First-principles data

1. DyPtAl in Pnma, No. 62: DFT-r2SCAN formation energy -1.3 eV per atom
2. CsCeS2 in R-3m, No. 166: DFT-r2SCAN shear modulus 22 GPa, Young's modulus 56 GPa
3. Ba6Ag5 in C2/m, No. 12: DFT-r2SCAN formation energy -0.2 eV per atom
4. wolframite-type manganese(II) molybdate: r2SCANh formation energy -2.2 eV per atom; vs lab value: MnMoO4 (C2/m): formation enthalpy = -284.8 kcal/mol (298 K, solution calorimetry)
5. YMg5Pd6 in Cmmm, No. 65: RPBE adsorption energy of H by RPBE -0.288 eV, adsorption energy of CO by RPBE -0.75 eV, adsorption energy of H less that of CO by RPBE 0.46 eV
6. TaW3 in Immm: RPBE (remark: +0.27 eV and +0.12 eV on other faces) adsorption energy of N less that of O by RPBE 0.00 eV
7. Ag2VO2(AsO4) in P-1, No. 2, (0 0 1) facet: DFT-r2SCAN surface energy 0.5 J/m²
8. HfZr2N4 in Pnma, No. 62: r2SCANh formation energy -1.8 eV per atom
9. Y3SnSe2 in C2/c, No. 15: r2SCAN+rVV10 energy of the cheapest swap of two unlike atoms 6.63 eV
10. Ca2Al7 in R-3m, No. 166: DFT-r2SCAN shear modulus 33 GPa, Young's modulus 85 GPa
11. BaHgGeTe4 in Ama2: HSEsol calculated least direct gap 1.15 eV, calculated band gap with spin-orbit coupling 0.78 eV, density 6.10 g/cm³
12. Ca4ZnO5 in C2/m, No. 12: DFT-r2SCAN electrons' distance to the next band at their edge 1.70 eV, holes' least distance to the next band, among the states near their edge 0.00 eV, hole mass in the lightest direction 1.37 mₑ, hole mass in the heaviest direction 14.25 mₑ, distance from the holes' edge to the other spin's 0.00 eV, holes' distance to the next band at their edge 0.13 eV